[r2SCAN+U] LiVF₃ [Cmc2₁, no. 36]: calculated least direct gap = 3.02 eV
[HSE06] Rb₂TlLuF₆ [P2₁/c, no. 14]: calculated least direct gap = 6.21 eV, density = 5.21 g/cm³, energy above competing phases = 13 meV/atom
[HSE06] CaZnO₂ [I4₁/amd, no. 141]: calculated least direct gap = 4.61 eV, density = 4.82 g/cm³, energy above competing phases = 98 meV/atom
[r2SCAN+U] FeSnO₂F₂ [Cmmm, no. 65]: calculated least direct gap = 1.50 eV
[r2SCAN+rVV10] ThWO₂N₂ [I4₁, no. 80]: calculated least direct gap = 2.50 eV
[r2SCAN+U+rVV10] MgMn₂TeCl₄ [P3̄m1, no. 164]: calculated least direct gap = 2.00 eV
[HSE06] NaLiO [Pnma, no. 62]: calculated least direct gap = 5.43 eV
[HSE06] CaCdF4 [R-3m]: calculated least direct gap = 6.95 eV
[PBE] YHTe [P6₃/mmc, no. 194]: calculated least direct gap = 1.68 eV
[HSE06] RbCrMo2O8 [P-3m1]: calculated least direct gap = 4.30 eV
[r2SCAN] K₂NiVCl₆ [P2₁/c, no. 14]: calculated least direct gap = 0.55 eV
[r2SCAN] barium cerate (BaCeO₃) [Cmcm, no. 63]: calculated least direct gap = 2.55 eV [measured: BaCeO3 (Pnma): optical gap 3.1 eV (powder, onset of absorption edge, air-annealed, optical transmission)]
[r2SCAN+rVV10] vanadium dioxyfluoride (VO₂F) [P2₁2₁2₁, no. 19]: calculated least direct gap = 1.79 eV
[HSE06] CsKAgSb [Ama2, no. 40]: calculated least direct gap = 1.89 eV
[r2SCAN] sodium metazirconate (Na₂ZrO₃) [C2/m, no. 12]: calculated least direct gap = 5.05 eV
[r2SCAN] AcCmO3 [Pnma]: calculated least direct gap = 3.15 eV
[HSE06] Na₂HfSe₃ [C2/m, no. 12]: calculated least direct gap = 2.61 eV, density = 5.35 g/cm³, energy above competing phases = -109 meV/atom
[HSE06+D3] LiSnF₃ [P6₃mc, no. 186]: calculated least direct gap = 5.52 eV, density = 4.53 g/cm³
[HSE06] Cs2AgWBr6 [Fm-3m]: calculated least direct gap = 1.98 eV
[HSE06] CsPt₂S₃ [R3̄m, no. 166]: calculated least direct gap = 2.20 eV
[r2SCAN] cubic perovskite rubidium tantalate: calculated least direct gap = 2.99 eV
[HSE06] Tl₂YAgTe₃ [P2₁/m, no. 11]: calculated least direct gap = 1.73 eV
[HSE06] ScSbO₃ [R3̄, no. 148]: calculated least direct gap = 4.86 eV
[r2SCAN+rVV10] Lu₂Cd₃S₆ [C2/m, no. 12]: calculated least direct gap = 2.55 eV
[r2SCAN+U+rVV10] Mn3Cl5 [P-3m1]: calculated least direct gap = 2.42 eV
[HSE06] Rb₂Al₂Se₃S [P1, no. 1]: calculated least direct gap = 3.87 eV
[PBE] H₃B₇O₉ [R3, no. 146]: calculated least direct gap = 5.70 eV
[HSE06] Th3Ni3Sb4 [I-43d]: calculated least direct gap = 1.21 eV
[HSE06] K2CuMnF6 [I4/mmm]: calculated least direct gap = 1.30 eV
[HSE06] MgSiO3 post-perovskite [Cmcm]: calculated least direct gap = 7.10 eV, density = 4.12 g/cm³, energy above competing phases = 251 meV/atom [measured: MgSiO3 (enstatite, Pbca): band gap 8.8 eV (300 K, normal-incidence specular reflectance); MgSiO3 (phase not stated): density 3.19 g/cm³ (monoclinic)]
[r2SCAN+rVV10] K₄NiPdC₄ [P3̄m1, no. 164]: calculated least direct gap = 0.80 eV
[HSE06] CH₃BF₂ [P2₁/m, no. 11]: calculated least direct gap = 8.99 eV